Calculations on a C dangling bond (backed by three Si) with added S near the interface of SiO2 on the polar faces of 4H-SiC (0.9 Å into the 4H-SiC from interface 2, the C face, (000-1), of 4H-SiC against SiO2) with DFT (r2SCAN) (remark: one site in one model; the site was built around H, so may be tight; a lower structure may be missing; its depth differs with its charge; not checked against measurements) yield a passivation reaction energy (negative if exothermic) exchanging atoms with orthorhombic S8 (Fermi level at mid-gap of 4H-SiC) of 0.41 eV and a passivation reaction energy (negative if exothermic) from H2S, releasing H2 (Fermi level at mid-gap of 4H-SiC) of 0.69 eV.
With HISS, we obtain for O-deficient site (V_O) with added S close to the a-Al₂O₃/a-InGaZn₄O₇ interface (a-Al₂O₃ side of interface 1, d = 0.2 Å) (remark: one site in one model; a nearby site is lower; a lower state of another sort isn't counted; a lower structure may be missing; the passivant doesn't stay bonded at the defect; includes a wider rearrangement of the stack; not checked against measurements) a ΔEr of passivation with orthorhombic S₈ as source (ΔEr < 0 exothermic), EF = midgap of a-InGaZn₄O₇ of -0.62 eV and an E_pass for H₂S passivation with H₂ evolution, negative if exothermic, EF = midgap of amorphous InGaZn₄O₇ of -0.13 eV.